First-principles data

## silicon-I, Au_Si-Se_Si, charge 0, spin 1/2, about Cs symmetry, nucleus: Au with 3 Si at 2.35 to 2.37 Å and 1 Se at 2.76 Å, part of the defect and with the most spin
PBEsol on HSE06 geometries results
remark: transition-metal guests' couplings missed their lab check; not a gapped ground state in this method; sensitive to the k-mesh; the orbital term is left out, and may be large
isotropic hyperfine parameter a for ¹⁹⁷Au: -12.9 MHz
dipolar part T of the ¹⁹⁷Au hyperfine coupling (A∥ = a_iso + 2T): 14.3 MHz